Relaxed structures from a DFT study of the aqueous cleavage of the Si-N bond of SiF3-NHBH2 (a cluster model of SiBN) by H3PO4; 3 further explicit waters

They can include metastable forms and fragments. Learned potentials proposed many of the starting structures.

The reactants' complex (1 B, 3 F, 12 H, 1 N, 7 O, 1 P and 1 Si atoms, singlet), relaxed in B3LYP-D4 in a continuum of water:
26
pbc="F F F"
B -2.42 -0.351 -2.273
N -1.265 -0.783 -1.583
Si -0.533 -2.305 -1.6
F 0.984 -2.334 -2.067
F -1.294 -3.222 -2.658
F -0.633 -3.132 -0.24
O -0.908 0.017 1.883
P 0.479 -0.7 1.729
O 0.283 -2.099 2.44
O 1.513 -0.042 2.694
O 0.92 -0.788 0.308
O 2.45 2.192 1.841
O -1.213 2.09 0.368
O 1.326 1.77 -0.622
H -3.006 -1.108 -3.003
H -2.797 0.783 -2.109
H -0.81 -0.105 -0.97
H -1.892 1.963 -0.314
H -0.244 -2.736 1.924
H 1.916 0.85 2.376
H 3.419 2.211 1.823
H 2.167 2.177 0.893
H -1.062 0.827 1.274
H -0.354 2.113 -0.118
H 1.288 0.795 -0.488
H 1.685 1.919 -1.509

The products' complex (1 B, 3 F, 12 H, 1 N, 7 O, 1 P and 1 Si atoms, singlet), relaxed in B3LYP-D4 in a continuum of water:
26
pbc="F F F"
B -2.361 2.707 1.364
N -2.984 1.464 1.217
Si -0.278 0.428 -1.728
F 0.446 -0.757 -2.6
F -0.696 1.216 -3.149
F -1.852 0.18 -1.376
O -0.844 -0.321 2.06
P 0.489 -0.242 1.223
O 0.184 -0.472 -0.266
O 1.031 1.234 1.359
O 1.429 -1.246 1.802
O 1.84 -3.038 -1.822
O 2.895 -2.737 0.44
O 0.551 1.75 -1.153
H -1.701 3.146 0.456
H -2.476 3.306 2.407
H -3.004 0.967 0.328
H -1.539 0.34 1.81
H 3.761 -2.309 0.315
H 0.963 1.709 0.483
H 1.316 -2.246 -2.06
H 1.208 -3.775 -1.818
H 2.453 -2.86 -0.505
H -3.643 1.095 1.901
H 2.291 -2.092 1.009
H 0.52 2.553 -1.696

An intermediate (1 B, 3 F, 12 H, 1 N, 7 O, 1 P and 1 Si atoms, singlet), relaxed in B3LYP-D4 in a continuum of water:
26
pbc="F F F"
B -0.52 -2.631 1.42
N 0.733 -2.08 1.101
Si 1.395 -1.394 -0.353
F 2.831 -0.96 0.476
F 2.287 -2.266 -1.402
F 0.005 -1.766 -1.284
O 1.129 0.235 -0.755
P 1.358 1.616 -0.069
O 0.712 1.529 1.361
O 2.901 1.774 0.223
O 0.869 2.731 -0.913
O -1.33 2.057 -2.351
O -1.82 0.732 1.375
O -1.97 -0.036 -1.137
H -0.709 -3.018 2.552
H -1.397 -2.721 0.6
H -1.244 -0.71 -1.246
H 1.389 -2.044 1.881
H -0.256 1.262 1.391
H 3.307 0.933 0.522
H -1.079 1.895 -3.274
H -0.505 2.371 -1.896
H -1.959 0.014 2.015
H -2.463 1.421 1.612
H -1.969 0.229 -0.163
H -1.698 0.829 -1.687

The products' complex (1 B, 3 F, 12 H, 1 N, 7 O, 1 P and 1 Si atoms, singlet), relaxed in B3LYP-D4 in a continuum of water:
26
pbc="F F F"
B 2.887 -1.119 1.608
N 2.012 -0.949 0.545
Si -0.872 -0.455 2.148
F -2.258 -0.173 2.859
F 0.076 0.757 2.495
F -0.285 -1.766 2.803
O -0.791 -1.797 -1.597
P -1.88 -1.251 -0.636
O -2.802 -2.301 -0.171
O -2.583 -0.022 -1.297
O -1.057 -0.583 0.572
O 0.826 -0.145 -2.624
O -1.751 2.308 -0.507
O 0.979 1.725 -0.687
H 3.161 -2.235 1.987
H 3.36 -0.145 2.149
H 1.747 -0.04 0.168
H -0.123 -1.117 -2.019
H -2.04 3.043 -1.072
H -2.273 0.901 -1.009
H 0.943 0.58 -1.952
H 1.699 -0.557 -2.717
H 1.475 2.531 -0.893
H -2.084 2.522 0.381
H 1.588 -1.726 0.045
H 0.045 2.012 -0.577

An intermediate (1 B, 3 F, 12 H, 1 N, 7 O, 1 P and 1 Si atoms, singlet), relaxed in B3LYP-D4 in a continuum of water:
26
pbc="F F F"
B -3.309 0.102 -0.699
N -1.968 -0.247 -0.451
Si -0.682 -0.769 -1.498
F 0.328 0.285 -2.23
F -1.633 -0.858 -2.865
F -0.257 -2.347 -1.682
O 1.737 1.403 0.202
P 1.683 -0.126 0.509
O 0.426 -0.77 -0.044
O 2.972 -0.727 -0.085
O 1.743 -0.353 2.044
O -0.446 2.585 1.025
O 2.629 -2.626 -1.724
O -0.15 0.885 3.226
H -3.781 0.05 -1.805
H -3.988 0.465 0.235
H -1.678 -0.156 0.522
H 0.916 1.924 0.488
H -0.935 0.328 3.354
H 2.854 -1.499 -0.774
H -1.195 2.393 0.435
H -0.437 3.55 1.133
H 2.933 -2.4 -2.618
H 1.662 -2.736 -1.803
H 0.979 0.107 2.571
H -0.402 1.539 2.534

An intermediate (1 B, 3 F, 12 H, 1 N, 7 O, 1 P and 1 Si atoms, singlet), relaxed in B3LYP-D4 in a continuum of water:
26
pbc="F F F"
B 2.627 -0.588 2.038
N 1.587 -0.747 1.026
Si -0.321 -0.828 1.75
F -1.848 -0.878 2.37
F -0.069 0.683 2.261
F 0.188 -2.063 2.658
O -1.532 -1.37 -2.145
P -2.074 -1.238 -0.689
O -2.954 -2.361 -0.315
O -2.824 0.134 -0.529
O -0.752 -1.107 0.183
O 0.629 -0.229 -2.85
O -1.391 2.341 -0.446
O 1.193 1.444 -0.806
H 3.178 -1.565 2.465
H 2.872 0.519 2.434
H 1.533 0.057 0.37
H -0.654 -0.889 -2.403
H -1.664 3 -1.106
H -2.273 0.977 -0.547
H 0.915 0.398 -2.135
H 1.34 -0.886 -2.918
H 1.828 2.167 -0.917
H -1.536 2.769 0.415
H 1.686 -1.611 0.485
H 0.316 1.868 -0.651
